Calculated properties

At the r²SCAN level, trigonal GeSiTe$_{3}$ [P$\bar{3}$1m] shows a K$_{0}$ of 23 GPa.
At the r2SCAN+rVV10 level, trigonal potassium dithionate [P321] shows a K$_{0}$ of 20 GPa.
At the r²SCAN level, monoclinic Y$_{6}$As$_{5}$S [C2/m] shows a K$_{0}$ of 84 GPa.
According to r²SCAN, monoclinic YAl$_{3}$O$_{6}$ [C2/c] has a K$_{0}$ of 171 GPa.
At the r²SCAN level, triclinic Na$_{2}$Mn$_{3}$O$_{7}$ [P$\bar{1}$] shows a K$_{0}$ of 84 GPa.
At the r²SCAN level, rhombohedral InZr$_{4}$Te$_{8}$ [R$\bar{3}$m] shows a K$_{0}$ of 17 GPa.
According to r²SCAN, orthorhombic Tm$_{3}$Ir [Pnma] has a K$_{0}$ of 71 GPa.
At the r²SCAN level, monoclinic LiNd$_{2}$S$_{3}$ [C2/m] shows a K$_{0}$ of 63 GPa.
At the r2SCAN+rVV10 level, Ni8Ge2B3 [Pmmn] shows a K$_{0}$ of 225 GPa.
According to r²SCAN, SrH2Cl4 [Fdd2] has a K$_{0}$ of 8 GPa.
At the r²SCAN level, tetragonal YCo$_{2}$Ge$_{2}$ [I4/mmm] shows a K$_{0}$ of 123 GPa.
According to r²SCAN, cubic cobalt aluminate [Fd$\bar{3}$m] has a K$_{0}$ of 212 GPa.